{"compound": "polar orthorhombic (Pca21) Hf0.5Zr0.5O2 with Dy on 18.8% of the cation sites and compensating vacancies on 4.69% of the O sites", "system": "stress-free, one quasi-random Hf13Zr13Dy6O61 cell, single domain, axis 1 the long one and 3 along the polarization as counted from fluorite", "method": "GGA-PBEsol", "remark": "not checked against measurements; the polar phase is strongly distorted; a more distorted form of the stress-free polar phase is lower; uncertain, as one strain is very soft; functionals disagree widely", "piezoelectric constant d33 [pm/V]": -0.9}
{"compound": "wurtzite-type Al0.75Sc0.25N with lanthanum substituted on 4.17% of the cation sites", "system": "fully relaxed, single Al34Sc12La2N48 SQS, single domain", "method": "r2SCAN+rVV10", "remark": "this method missed its lab check", "piezoelectric constant d33 [pm/V]": 13.2, "piezoelectric constant d31 [pm/V]": -5.2, "piezoelectric constant d15 [pm/V]": -4.0, "piezoelectric constant d33,f of a clamped film (along c) [pm/V]": 8.14}
{"compound": "scandium-doped wurtzite AlN (33.3% of cation sites) with dopants filling consecutive basal planes in turn", "system": "σ = 0, Al32Sc16N48 supercell, monodomain", "method": "LDA", "piezoelectric constant d33 [pm/V]": 12.5, "piezoelectric constant d31 [pm/V]": -5.1, "piezoelectric constant d15 [pm/V]": -5.6, "piezoelectric constant d33,f of a clamped film (along c) [pm/V]": 7.16}
{"compound": "erbium-doped HfO2 in the polar Pca2_1 phase, Er on 6.25% of cation sites with compensating V_O on 1.56% of O sites", "system": "0 GPa, Hf30Er2O63 quasirandom supercell, single configuration, single domain, 1-axis on the long axis, 3-axis on the polarization vector as defined from cubic fluorite", "method": "r2SCAN+rVV10", "remark": "not checked against measurements", "piezoelectric constant d33 [pm/V]": -2.1, "piezoelectric constant d31 [pm/V]": -2.0, "piezoelectric constant d32 [pm/V]": -2.0, "piezoelectric constant d15 [pm/V]": -2.1, "piezoelectric constant d24 [pm/V]": 6.6, "piezoelectric constant d33,f of a clamped film (along c) [pm/V]": -3.39}
{"compound": "wurtzite AlN with Zn on 4.17% of the cation sites and Ta on 2.08% of the cation sites", "system": "stress-free, one quasi-random Al45Zn2TaN48 cell, single domain", "method": "r²SCAN", "remark": "the same calculation in r2SCAN+rVV10 missed its lab check", "piezoelectric constant d33 [pm/V]": 5.4, "piezoelectric constant d31 [pm/V]": -2.2, "piezoelectric constant d15 [pm/V]": -2.5, "piezoelectric constant d33,f of a clamped film (along c) [pm/V]": 4.13}
{"compound": "Gd–Sc co-doped polar o-phase ZrO2 (Pca2_1) with Gd on 3.12% and Sc on 3.12% of cation sites, compensated by vacancies on 1.56% of O sites", "system": "0 GPa, Zr30GdScO63 quasirandom supercell, single configuration, single domain, 1-axis on the long axis, 3-axis on the polarization vector as defined from cubic fluorite", "method": "GGA-PBEsol", "remark": "not checked against measurements", "piezoelectric constant d33 [pm/V]": -2.4, "piezoelectric constant d31 [pm/V]": -1.7, "piezoelectric constant d32 [pm/V]": -2.8, "piezoelectric constant d15 [pm/V]": -2.7, "piezoelectric constant d24 [pm/V]": 10.3, "piezoelectric constant d33,f of a clamped film (along c) [pm/V]": -3.88}
{"compound": "Ca and Ti co-doped wurtzite AlN (4.17% and 4.17% of cation sites, respectively)", "system": "fully relaxed, single Al44Ca2Ti2N48 SQS, single domain", "method": "HSE", "remark": "the same calculation in r2SCAN+rVV10 missed its lab check", "piezoelectric constant d33 [pm/V]": 6.7, "piezoelectric constant d31 [pm/V]": -2.7, "piezoelectric constant d15 [pm/V]": -2.7, "piezoelectric constant d33,f of a clamped film (along c) [pm/V]": 4.90}
{"compound": "Gd- and Nb-codoped o-ZrO2 (Pca2₁), Gd at 12.5% and Nb at 12.5% of the cation sublattice", "system": "0 GPa, Zr24Gd4Nb4O64 quasirandom supercell, single configuration, single domain, 1-axis on the long axis, 3-axis on the polarization vector as defined from cubic fluorite", "method": "HSE", "remark": "not checked against measurements; the polar phase is strongly distorted; uncertain, as one strain is very soft", "piezoelectric constant d33 [pm/V]": -4.2, "piezoelectric constant d31 [pm/V]": -13.2, "piezoelectric constant d32 [pm/V]": -3.7, "piezoelectric constant d15 [pm/V]": -21.9, "piezoelectric constant d24 [pm/V]": 14.6}
{"compound": "Li and Si co-doped wurtzite GaN (12.5% and 25% of cation sites, respectively)", "system": "fully relaxed, single Ga30Si12Li6N48 SQS, single domain", "method": "HSE", "remark": "the same calculation in r2SCAN+rVV10 missed its lab check", "piezoelectric constant d33 [pm/V]": 2.6, "piezoelectric constant d31 [pm/V]": -1.3, "piezoelectric constant d15 [pm/V]": -2.5, "piezoelectric constant d33,f of a clamped film (along c) [pm/V]": 2.02}
{"compound": "polar orthorhombic (Pca21) ZrO2 with Ga on 6.25% of the cation sites and F on 3.12% of the anion sites", "system": "0 GPa, Zr30Ga2O62F2 quasirandom supercell, single configuration, single domain, 1-axis on the long axis, 3-axis on the polarization vector as defined from cubic fluorite", "method": "r²SCAN", "remark": "not checked against measurements", "piezoelectric constant d33 [pm/V]": -1.6, "piezoelectric constant d31 [pm/V]": -6.1, "piezoelectric constant d32 [pm/V]": -2.7, "piezoelectric constant d15 [pm/V]": -7.2, "piezoelectric constant d24 [pm/V]": 10.8, "piezoelectric constant d33,f of a clamped film (along c) [pm/V]": -3.99}
{"compound": "Zn and Ta co-doped wurtzite GaN (4.17% and 2.08% of cation sites, respectively)", "system": "fully relaxed, single Ga45Zn2TaN48 SQS, single domain", "method": "r²SCAN", "remark": "the same calculation in r2SCAN+rVV10 missed its lab check", "piezoelectric constant d33 [pm/V]": 2.7, "piezoelectric constant d31 [pm/V]": -1.4, "piezoelectric constant d15 [pm/V]": -2.9, "piezoelectric constant d33,f of a clamped film (along c) [pm/V]": 1.98}
{"compound": "Sr and Hf co-doped wurtzite AlN (8.33% and 8.33% of cation sites, respectively)", "system": "fully relaxed, single Al40Sr4Hf4N48 SQS, single domain", "method": "GGA-PBEsol", "remark": "the same calculation in r2SCAN+rVV10 missed its lab check", "piezoelectric constant d33 [pm/V]": 8.9, "piezoelectric constant d31 [pm/V]": -3.7, "piezoelectric constant d15 [pm/V]": -4.5, "piezoelectric constant d33,f of a clamped film (along c) [pm/V]": 5.83}
{"compound": "Mg and W co-doped wurtzite AlN (12.5% and 4.17% of cation sites, respectively)", "system": "fully relaxed, single Al40Mg6W2N48 SQS, single domain", "method": "GGA-PBEsol", "remark": "the same calculation in r2SCAN+rVV10 missed its lab check", "piezoelectric constant d33 [pm/V]": 10.4, "piezoelectric constant d31 [pm/V]": -3.8, "piezoelectric constant d15 [pm/V]": -3.0, "piezoelectric constant d33,f of a clamped film (along c) [pm/V]": 7.31}
{"compound": "Ca and Hf co-doped wurtzite GaN (4.17% and 4.17% of cation sites, respectively)", "system": "fully relaxed, single Ga44Ca2Hf2N48 SQS, single domain", "method": "r2SCAN+rVV10", "remark": "this method missed its lab check", "piezoelectric constant d33 [pm/V]": 4.1, "piezoelectric constant d31 [pm/V]": -1.9, "piezoelectric constant d15 [pm/V]": -3.6, "piezoelectric constant d33,f of a clamped film (along c) [pm/V]": 2.90}
{"compound": "In- and Ta-codoped o-HfO2 (Pca2₁), In at 6.25% and Ta at 6.25% of the cation sublattice", "system": "0 GPa, Hf28In2Ta2O64 quasirandom supercell, single configuration, single domain, 1-axis on the long axis, 3-axis on the polarization vector as defined from cubic fluorite", "method": "LDA", "remark": "not checked against measurements", "piezoelectric constant d33 [pm/V]": -2.5, "piezoelectric constant d31 [pm/V]": -2.2, "piezoelectric constant d32 [pm/V]": -1.5, "piezoelectric constant d15 [pm/V]": -1.8, "piezoelectric constant d24 [pm/V]": 7.5, "piezoelectric constant d33,f of a clamped film (along c) [pm/V]": -3.76}
{"compound": "Li and Si co-doped wurtzite GaN (4.17% and 8.33% of cation sites, respectively)", "system": "fully relaxed, single Ga42Si4Li2N48 SQS, single domain", "method": "LDA", "remark": "the same calculation in r2SCAN+rVV10 missed its lab check", "piezoelectric constant d33 [pm/V]": 2.8, "piezoelectric constant d31 [pm/V]": -1.5, "piezoelectric constant d15 [pm/V]": -3.3, "piezoelectric constant d33,f of a clamped film (along c) [pm/V]": 2.09}